Formula & Symmetry & System & Method & Remark & Result \\
\hline
amorphous oxide of Ga and Zn in the atomic ratio 2:1 & - & O atom (bonded to 2 Ga and 1 Zn; to 3 Ga and 1 Zn without the defect; 2.32 Å from the defect) at an O vacancy holding one H (charge -1; as H on metal; the missing O was bonded to 3 Ga; nearest metals Ga at 1.2 Å, Ga at 1.8 Å, Ga at 2.8 Å, Ga at 2.9 Å and Zn at 3.5 Å) & HSE06 on r2SCAN geometries & such values missed their lab check; a learned potential made the glass; metals trap two of the electrons & quadrupole coupling C_Q of ¹⁷O 4.92 MHz \\
amorphous oxide of Ga and Zn in the atomic ratio 1:1 & - & O atom (bonded to 2 Ga and 1 Zn; 2.47 Å from the defect) at interstitial H (charge -1; as a hydroxyl; nearest metals Zn at 2.2 Å, Ga at 2.5 Å, Zn at 2.5 Å, Zn at 2.7 Å and Ga at 3.0 Å) & r2SCAN & such values missed their lab check; a learned potential made the glass; metals trap two of the electrons; the sign means little, as η is near 1 & quadrupole coupling C_Q of ¹⁷O 4.51 MHz; field-gradient asymmetry η 0.93 \\
GaInZnO$_4$ & R3m, rhombohedral & vanadium atom occupying a gallium lattice site, ordered model, q = +2, n$_{def}$ = 1×10²⁰ cm⁻³, without phonon-carrier scattering & PBEsol (partly with r2SCAN force constants) + T-matrix and Boltzmann transport & the same calculation in r2SCAN missed its lab check on dopants that give free carriers; the defect's scattering is probably a little low; the real, disordered material conducts heat much less well & lattice thermal conductivity at 300 K (along c) 15.8 W/(m K) \\
H interstitial in amorphous In-W-Zn-O (In:W:Zn = 3:1:2) & - & mean value over the sites & DD-PBE0 & a learned potential made the glass; not checked against measurements & lowest single-hop barrier (charge +1, the proton moves to another O) 0.74 eV; lowest single-hop barrier (charge -1, from H on metal to a hydroxyl) 1.00 eV \\
amorphous Ga$_2$O$_3$ & - & Ga atom (bonded to 5 O; to 6 O without the defect; 2.09 Å from the defect) at an O vacancy (charge +2; the missing O was bonded to 4 Ga; nearest metals Ga at 2.0 Å, Ga at 2.1 Å, Ga at 2.5 Å, Ga at 2.7 Å and Ga at 3.1 Å) & r2SCAN & not checked against measurements; a learned potential made the glass; without the cell's charged background, about 0.2 eV higher per unit of positive charge; with the core hole its sign may differ & initial-state Ga 1s binding-energy shift (relative to its element's mean in the defect-free film) -0.06 eV; initial-state Ga 1s binding-energy shift (relative to the same atom without the defect) 0.08 eV \\
hydrogen-terminated (100) surface of Si$_{0.5}$Ge$_{0.5}$ (2×1 reconstruction, one H per dimer atom) & - & reaction Si-H* + Si2Cl6 → Si-Si(SiCl3)Cl2* + HCl (ligand exchange on a hydrogen-ended surface; SiCl3 = trichlorosilyl), surface cell area 1.22 nm² & r2SCAN+rVV10 & one random arrangement of the alloy & zero-point correction to the activation barrier (from the adsorbed state) -0.07 eV; zero-point correction to the transition-state energy (relative to the separated reactants) -0.06 eV; zero-point correction to the adsorption energy before reaction 0.02 eV; zero-point correction to the reaction energy (from the separated reactants to the separated products) -0.04 eV \\
surface reaction CCHCHO(ads) + O(ads) → CCHCO(ads) + OH(ads) on Pt(111) & - & - & r2SCAN+rVV10//rev-vdW-DF2 & the same calculation in rev-vdW-DF2 missed its lab check & activation barrier from the separately adsorbed reactants 1.55 eV \\
the reaction Al(Me-amd)Cl2* → Al(Me-amd)Cl* + Cl* on Al/Cu-terminated θ-CuAl2(101) & - & Me-amd: N,N'-dimethylacetamidinate & harmonic transition-state theory on r2SCAN+rVV10//rev-vdW-DF2 & the same calculation in rev-vdW-DF2 missed its lab check on barriers; an earlier saddle may be higher; no saddle was found on the path & log10 of the forward rate constant in s⁻¹ (200 °C) 12.9; log10 of the forward rate constant in s⁻¹ (300 °C) 13.1; log10 of the forward rate constant in s⁻¹ (400 °C) 13.1; log10 of the backward rate constant in s⁻¹ (300 °C, per site at unit coverages) 11.9; log10 of the reaction probability per collision from the gas (300 °C) 0.0 \\
TiN(111) with a complete NH monolayer at the would-be N positions & - & Ti atom (in Cl2Ti; bonded to 2 Cl, and to 3 N of the surface) of the adsorbed product of the step N-TiCl3* + H → N-TiCl2* + HCl (earlier: TiCl4 binds at N-H and loses Cl as HCl), coverage 1.08 × 10¹⁴ cm⁻² & RPBE ΔSCF on r2SCAN+rVV10 geometries & its lab check passed, but had no case like this; an idealized termination; the product may have lower forms; less sure for a transition metal in a compound & core-level Ti 2p3/2 binding-energy shift (relative to the substrate's own line) 0.56 eV \\
extra Rh atom in H-free amorphous silicon oxycarbide with 9% C & - & defect charge +2, energetically preferred site of each cell, arithmetic mean over cells & r2SCAN & the glass is a bond-switching model & Bader charge of Rh 0.70 e; net spin moment 1.7 μB \\
an extra Ge atom in amorphous ZrO2 & - & charge +4, mean over cells & r2SCAN & a learned potential made the glass & Bader charge of Ge (at the start of migration) 2.48 e; net spin moment (at the start of migration) 0.0 μB; distance from Ge to its nearest atom (at the start of migration) 1.76 Å; strain energy of the glass (at the start of migration) 8.01 eV \\
HfO$_2$/SiO$_2$ gate stack on Si$_{0.75}$Ge$_{0.25}$(001) biaxially strained to Si & - & Ge atom (bonded to 3 Si at 2.40 to 2.48 Å; 2.0 Å from the defect's centre; 7.4 Å into the Si0.75Ge0.25 from the Si0.75Ge0.25/SiO2 interface at the channel's lower face) at a Si vacancy (charge -1; spin moment 1 μB; 7.3 Å into the Si0.75Ge0.25 from the Si0.75Ge0.25/SiO2 interface at the channel's upper face) in a stack & PBEsol ΔSCF on HSE06 geometries & atoms' shifts narrowly missed their lab check; one small model of the interface; the alloy is an ordered stand-in; the mean of any spin-split line & core-level Ge 2p binding-energy shift (relative to the mean line inside the Si0.75Ge0.25 without the defect) -0.85 eV \\
ordered Hf$_{0.5}$Zr$_{0.5}$O$_2$ & Pc, monoclinic & yttrium–vacancy defect pair (YZr–VO), O site, CN = 1 Hf + 2 Zr, ⟨d⟩ = 2.11 Å, M = 1 μB (q = -2) and 0 μB (q = -3) & r2SCAN + one-dimensional multiphonon theory with HSE06 coupling & one charge is never the lowest (negative U); the pair isn't bound at some charges; such values missed their lab check badly, and real capture can be far faster & direct multiphonon capture cross-section at 300 K (electron capture at charge -2) 1.1e-20 cm² \\
monoclinic ZrO$_2$ & P2$_1$/c, monoclinic & niobium–vacancy defect pair (NbZr–VO), charge +2, spin 1/2, on the O site with 3 Zr at a mean 2.09 Å, about C1 symmetry, nucleus: Zr with 6 O at 2.04 to 2.24 Å, 3.57 Å from the atom with the most spin & PBEsol on HSE06 geometries & hardly checked against measurements for such a metal; the isotropic part is numerically unsure by about 3 MHz; the isotropic part lacks core polarization & isotropic ⁹¹Zr hyperfine coupling a 4.21 MHz \\
reaction Rh(MeCp)(chd)* → Rh(MeCp)* + chd* on Rh(111) precovered with 10.2 H per nm² & - & 1.57 nm² cell, chd: 1,3-cyclohexadiene & RPBE//rev-vdW-DF2 & any barrier to entering the layer is left out; the saddle is mainly another motion than the bond's breaking & energy of the transition state relative to the gas-phase reactant 2.07 eV \\
gas-phase ion-pair formation e⁻ + NbF4(OiPr) → NbF3(OiPr)⁺ + F⁻ + e⁻ & - & - & B2GP-PLYP-D3(BJ)//ωB97X-D3(BJ) & not checked against measurements & thermochemical threshold energy at 0 K 8.81 eV \\
cubic BAs & - & beryllium–vacancy defect pair (BeB–VB), charge-state-specific ground-state geometry & DD-r2SCAN & the spin is unsure; not checked against measurements & transition level above valence band (0/-1) 0.44 eV; pressure coefficient of the transition level's height above the valence band (0/-1) -7 meV/GPa; pressure coefficient of the transition level's depth below the conduction band (0/-1) 1 meV/GPa \\
gaseous MoO2H(iPr-amd) & - & name: (N,N'-diisopropylacetamidinato)hydridodioxomolybdenum & binary-encounter-Bethe (BEB) theory on Hartree-Fock orbitals with an ωB97M-V threshold & not checked against measurements & total electron-impact ionization cross section at 10 eV 0.229 Å²; total electron-impact ionization cross section at 12 eV 0.585 Å²; total electron-impact ionization cross section at 15 eV 2.21 Å²; total electron-impact ionization cross section at 20 eV 8.08 Å²; total electron-impact ionization cross section at 30 eV 17.7 Å²; total electron-impact ionization cross section at 50 eV 26.6 Å² \\
Ir & Fm-3m & cleavage through a sheet of Ti on Ir sites in the (111) plane, 3.91 Ti per nm² or 1 per 4 primitive cells of the plane, neutral cell, cut between atomic planes 2.22 Å apart & r2SCAN+rVV10 on r2SCAN geometries & the same calculation in r2SCAN missed its lab check & change in the relaxed work of separation per Ti atom (its segregation energy from the crystal to the new surface, negative if it embrittles) 0.37 eV; relative change in the relaxed work of separation (from the pure crystal's) 3.9 % \\
unmodified tungsten (110) & - & ordered monolayer of the carboxylic acid C12H24O2 (R-COOH → RCOO* + ½ H2, R = undecyl), 4.04 × 10¹⁴ molecules/cm², 2 per cell & rev-vdW-DF2 & this kind of calculation missed its lab check; such changes were mostly too negative; a carboxylate has bent over, and binds through its carbon too & change in work function on coating -1.54 eV \\
amorphous indium gallium zinc oxide with an atomic ratio of In:Ga:Zn = 3:1:2 & - & O atom (bonded to 2 In and 2 Zn; 2.58 Å from the defect) at an O vacancy with one H 3.3 Å away (charge -1; as H on metal; the missing O was bonded to 3 In and 1 Zn; the metals nearest to the vacant site are In at 1.7 Å, In at 2.1 Å, In at 2.5 Å, In at 2.7 Å and Zn at 3.7 Å) & r2SCAN & such values missed their lab check; a learned potential made the glass; it may ionize in a larger cell; metals trap two of the electrons, and in HSE06 such forms are almost never as stable as charge +1 & quadrupole coupling C_Q of ¹⁷O -0.96 MHz; field-gradient asymmetry η 0.79 \\
the aqueous cleavage of the Sc-N bond of ScF2(H2O)-NHSc(OH)2(H2O) (a cluster model of ScN) by HF2⁻ & - & 3 further explicit waters, etchant at 1 mol/L, a path on which the metal first binds the new group & ωB97M-V/C-PCM//B3LYP-D4 & this method missed its lab check; includes the metal's uptake of water; the metal may hold too few waters; forms with a further bridge, which can be much lower, were left out & Gibbs energy of the product complex relative to the separated reactants (25 °C) -244.7 kJ/mol \\
α-cristobalite SiO2(101) with 4.9 single silanols per nm² & - & surface O atom (bonded to Si, and to Mo of the adsorbate; 0.3 Å below the adsorbate-free surface's top heavy atom) beside the adsorbed product of the step O-MoCl4* + H2O2 → O-MoCl3(OOH)* + HCl (earlier: MoCl5 binds at O-H and loses Cl as HCl), coverage 0.61 per nm² & HSE06 ΔSCF on r2SCAN+rVV10 geometries & its lab check passed, but had no case like this; the product may have lower forms & core-level O 1s binding energy (from the vacuum level of the adsorbate-free surface, calibrated to one measured line) 537.94 eV; core-level O 1s binding-energy shift (relative to the substrate's own line) -0.01 eV \\
reactant complex of the gas-phase oxidative addition Cu(hfac) + HI → CuH(hfac)I & - & singlet; hfac: hexafluoroacetylacetonate & PW6B95-D3(BJ)//ωB97X-D3(BJ) & not checked against measurements & enthalpy at 298 K relative to the separated reactants -79.1 kJ/mol \\